DFT results

Crystal  Symmetry  Case  Theory  Lattice constant a [Å]  Mean distance from the doped site to its 8 nearest neighbours [Å]  Change in volume per atom [%]
D03 Fe$_{3}$Ga  No. 225  point defect $\mathrm{Ca_{Fe}}$ (next to 4 Fe and 4 Ga), 1 of 24 replaced  PBEsol  5.742  2.628  3.976